At the ωB97X-D3(BJ) level, gaseous C2HF (name: fluoroacetylene) shows a total Hirshfeld charge of the CH moiety of -0.04 e, a Hirshfeld partial charge on the carbon bearing no hydrogen of 0.03 e and a stockholder (Hirshfeld) charge on F of 0.00 e.